DFT results

ReNbCrBa2KO9 (P63/mmc, no. 194) by r2SCAN meta-GGA => volume 13.0 Å³ per atom
Ga3SbP2 (Imm2, no. 44) by HSE06 hybrid DFT => volume 22.9 Å³ per atom
Ta3TiCu2O11 (Cc, no. 9) by r2SCAN+U => volume 12.0 Å³ per atom
TaTe (P4/nmm, no. 129) by r2SCAN+D4 => volume 24.1 Å³ per atom